Calculated properties

The reaction O-H* + HfCp2Cl2 → O-Hf(C5H5)2Cl* + HCl (HfCp2Cl2 = dichlorobis(cyclopentadienyl)hafnium) at a full inhibitor layer of (dimethylamino)trimethylsilane (bound by SiMe3(NMe2) + H* → SiC3H9* + C2H7N; 2.8 per nm²), less one molecule per cell, on amorphous SiO2 with 4.1 OH per 100 Å² of surface (1.45 nm² surface unit cell) was studied in HSE06-D3(BJ)//r2SCAN+rVV10 (remark: not checked against measurements; one patch of a glass that a learned potential made; the slab has a lower form), where its transition-state energy (relative to the separated reactants) equals 0.68 eV, its activation barrier (from the adsorbed state) equals 1.63 eV, its shift of the transition-state energy by the inhibitor (inhibited less uninhibited surface, each at its best site) equals 1.14 eV, its reaction energy (from the separated reactants to the adsorbed products) equals 0.60 eV and its reaction energy (from the separated reactants to the separated products) equals 0.95 eV.